According to RPBE//rev-vdW-DF2, adsorbed SiBr + adsorbed H → adsorbed HBr + adsorbed Si over Mo(321) (remark: probably too high; only an estimate, as no saddle converged) has an activation barrier from the separately adsorbed reactants of 1.84 eV.

At the r²SCAN+rVV10+SOC level, an adatom of Se on free-standing monolayer PdSe2 (pentagonal) (remark: such values missed their lab check) shows a transition level above valence band (+1/0) of -0.63 eV, a transition level below conduction band (+1/0) of 2.24 eV, a transition level relative to the vacuum level (+1/0) of -6.24 eV, a transition level above valence band (0/-1) of 1.79 eV, a transition level below conduction band (0/-1) of -0.19 eV and a transition level relative to the vacuum level (0/-1) of -3.81 eV.

According to r²SCAN+rVV10, the reaction aniline → NHPh* + H* (by N-H scission) on clean (010) surface of orthorhombic NiSi (Pnma, b < a and b < c) (1.13 nm² cell) (remark: not checked against measurements; the slab has a lower form) has a reaction energy (from the separated reactants to the adsorbed products) of -1.41 eV.

According to RPBE//rev-vdW-DF2, the reaction SiN(CH3)2* → N(CH3)2* + Si* on Si-terminated TiSi(210) (axes b < c < a) (remark: not checked against measurements) has a reaction energy (each species adsorbed separately) of 0.30 eV.

At the r²SCAN+rVV10 level, monolayer MoS₂ with an adsorbed Ir_4 cluster (lowest form found, unreacted with the surface) (remark: this method missed its lab check; rests on an intact structure that is metastable against reacting with the surface) shows an energy to detach one atom as an isolated adatom of 2.25 eV and an energy to split into adsorbed clusters of 2 and 2 atoms of 2.83 eV.

According to r2SCAN, the F-O pair (F on Cu's site and interstitial O) in Cu [Fm-3m] (108-site supercell, 2.48 Å apart, sharing no host neighbours, O beside 5 Cu) has a shortest O-Cu distance of 1.94 Å.

According to r²SCAN + Boltzmann transport, hcp Ru(112̄0) after random deposition of 7.5 F atoms per nm² and a subsequent anneal (mean of 2 samples, 80 Å² surface cell) (remark: this method missed its lab check) has a diffuseness 1 - p of electron scattering (share of drift momentum lost, 0 if specular) of 0.773, an added resistivity times thickness per surface of a thick film (averaged over current directions) of 5.95 μΩ cm nm, an added resistivity times thickness per surface of a thick film (current along [0001]) of 3.25 μΩ cm nm and an added resistivity times thickness per surface of a thick film (current along [1-100]) of 8.65 μΩ cm nm.

At the HSE06 level, the vanadium interstitial in elemental silicon (charge +1, spin 2, about D2d symmetry, nucleus: Si with 4 Si at 2.35 to 2.36 Å, 5.95 Å from the atom with the most spin, mean of 8 alike) (remark: the ground state is unsure; the isotropic part lacks core polarization) shows a principal ²⁹Si hyperfine value (smallest in size) of -2.46 MHz, a principal ²⁹Si hyperfine value (middle in size) of -2.52 MHz and a principal ²⁹Si hyperfine value (largest in size) of -3.01 MHz.

At the HSE06 ΔSCF on r²SCAN+rVV10 geometries level, a Cl atom (in Cl3Hf; bonded to Hf; Cl-Hf 2.36 Å) of the adsorbed product of the step O-H* + HfCl4 → O-HfCl3* + HCl on a-Al₂O₃ (7.2 OH/nm²) (coverage 0.90 per nm²) (remark: not checked against measurements; one small patch, and a learned potential made the glass; the surface is metastable, as it has a lower form; the product may have lower forms) shows a core-level Cl 2p3/2 binding-energy shift (relative to Cl bonded to Hf in gaseous HfCl4) of -2.84 eV.

According to ωB97M(2)//PBE0-D3(BJ), the gas-phase reaction InCl2(Me-amd) → InCl(Me-amd) + Cl (Me-amd: N,N'-dimethylacetamidinato) (remark: not checked against measurements) has a bond dissociation enthalpy at 298 K of 395.6 kJ/mol.

At the DD-RSH-CAM level, interstitial Li in Cu2O [Pn-3m] (remark: this charge state isn't settled) shows a distance from the Li atom to its nearest neighbour, O (charge +1) of 2.09 Å and a distance from the Li atom to its nearest neighbour, O (charge 0) of 2.06 Å.

At the HSE06 level, the O interstitial in β-trisilicon tetranitride (net spin 0 μB at charge 0 and 1 μB at charge -1) (remark: a lower electronic state was found; one charge is never the lowest (negative U); from an extrapolated curve; such values missed their lab check) shows a relaxation energy (charge -1, from the geometry of charge 0) of 3.94 eV and a Huang Rhys factor (charge -1, from the geometry of charge 0) of 69.

At the rev-vdW-DF2 level, *SiCl₂I → *SiClI + *Cl on NbSi₂(101̄2) (Si-terminated) (remark: not checked against measurements) shows a reaction energy (each species adsorbed separately) of -0.30 eV.

At the RPBE//rev-vdW-DF2 level, the elementary step SiH₂OCH(CH₃)₂* → SiHOCH(CH₃)₂* + H* over the silicon-terminated (021) facet of C49-phase TiSi₂ (axis convention a < c < b) shows an activation barrier from the adsorbed reactant of 0.52 eV.

At the r²SCAN + T-matrix and Boltzmann transport level, Co at the In position in cubic indium sesquioxide (S6-symmetric In site, neutral, 1e20 defects/cm³) (remark: this method missed its lab check) shows a mean phonon-defect scattering rate from the mass change alone (0.5 THz) of 0.0037 ns⁻¹, a mean phonon-defect scattering rate from the mass change alone (1 THz) of 0.056 ns⁻¹, a mean phonon-defect scattering rate from the mass change alone (1.5 THz) of 0.29 ns⁻¹, a mean phonon-defect scattering rate from the mass change alone (2 THz) of 0.97 ns⁻¹, a mean phonon-defect scattering rate from the mass change alone (3 THz) of 9.7 ns⁻¹ and a mean phonon-defect scattering rate from the mass change alone (4 THz) of 22 ns⁻¹.

At the ωB97M-V//ωB97X-D3(BJ) level, gaseous WCl4(NCMe) (name: (acetonitrile)tetrachlorotungsten) (remark: not checked against measurements) shows an adiabatic electron affinity of 1.91 eV.

According to r²SCAN+rVV10, the reaction O-H* + Hf(NMe2)4 → O-Hf(NMe2)3* + HNMe2 (first ligand exchange) on hydroxylated monoclinic HfO2(-111), with 2.3 terminal OH and 2.3 bridging OH per nm² (1.31 nm² cell) has a Bader charge of the reacting Hf atom at the transition state of 2.55 e and a Bader charge of the reacting N atom at the transition state of -1.19 e.

According to r2SCAN, an In atom (bonded to 6 O; to 5 O without the defect; 2.85 Å from the defect) at interstitial H (charge -1; as a hydroxyl; nearest metals Zn at 2.5 Å, Ga at 2.7 Å, In at 2.9 Å, Ga at 3.3 Å and Ga at 3.6 Å) in low-density a-InGaZnO₄ (ρ = 5.24 g/cm³) (remark: such values missed their lab check, which had only other elements; a learned potential made the glass; metals trap two of the electrons, and in HSE06 such forms are almost never as stable as charge +1; includes a lasting rearrangement of the glass) has a quadrupole coupling C_Q of ¹¹⁵In of 187 MHz and a field-gradient asymmetry η of 0.78.

At the ωB97M(2)//PBE0-D3(BJ) level, the gas-phase reaction ZrCl3(NMe2) → ZrCl2(NMe2) + Cl (remark: not checked against measurements) shows a bond dissociation enthalpy at 298 K of 486.2 kJ/mol.

At the PBEsol + Boltzmann transport with a constant mean free path level, SnNiLa [Pnma, no. 62] (r2SCAN structure, axes b < c < a) (remark: the same calculation in r2SCAN missed its lab check) shows an apparent carrier density from the size of the mean Hall coefficient at 295 K of 2.28 ×10²² cm⁻³ and a Hall mobility at 295 K per nm of mean free path of 1.26 cm²/(V s).

At the transition-state theory on r²SCAN+rVV10 level, the reaction O-H* + Hf(NMe2)4 → O-Hf(NMe2)3* + HNMe2 (Hf(NMe2)4 = tetrakis(dimethylamido)hafnium) at a full inhibitor layer of acetic acid (bound by AcOH + OH* → C2H3O2* + H2O; 0.7 per nm²) on SiOCH, modeled as methylated amorphous SiO₂ with 2.8 Si-CH₃ and 1.4 OH per nm² (1.45 nm² cell, gas at 10 Pa) (remark: not checked against measurements; from a constrained structure, not a true saddle; one patch of a glass that a learned potential made; the slab may have a lower form; the top may be a constrained point on the way into the layer; with estimated vibrations) shows a log10 of the net rate per site in s⁻¹, ignoring competing reactions (150 °C) of -3.9, a log10 of the net rate per site in s⁻¹, ignoring competing reactions (250 °C) of -4.2 and a log10 of the net rate per site in s⁻¹, ignoring competing reactions (350 °C) of -4.3.

At the PBEsol level, Pca21-phase HfO₂ in which Si fills adjacent cation planes normal to b in turn, on 6.25% of the cation sites (stress-free, Hf30Si2O64 cell, uniform polarization reversal with oxygen crossing the cation planes, through Pbcm) (remark: the same calculation in r2SCAN+rVV10 missed its lab check; real films switch at far lower fields) shows an intrinsic coercive field from the path's steepest slope (forward) of 29.1 MV/cm and an intrinsic coercive field from the path's steepest slope (backward) of 19.6 MV/cm.

According to RPBE ΔSCF on r²SCAN+rVV10 geometries, a C atom (in CO; bonded to O, and to Ir of the surface) of reacted COS (split into CO (on Ir) and S (on Ir)) on bare Ir(111) (coverage 0.98 per nm²) (remark: its lab check passed, but had no case like this; other products may be lower) has a core-level C 1s binding energy (from the Fermi level, calibrated to one measured line) of 285.95 eV.

According to PBEsol on HSE06 geometries, the model's 55 O atoms bonded to three Al in the amorphous Al2O3 in a stack of Al₂O₃-covered GaN(0001) (remark: atoms' shifts narrowly missed their lab check; one small model of the interface; the glass has partly ordered) has a mean initial-state O 1s binding-energy shift (relative to the mean line inside the amorphous Al2O3) of 0.11 eV, a lowest initial-state O 1s binding-energy shift (relative to the mean line inside the amorphous Al2O3) of -0.82 eV and a highest initial-state O 1s binding-energy shift (relative to the mean line inside the amorphous Al2O3) of 0.88 eV.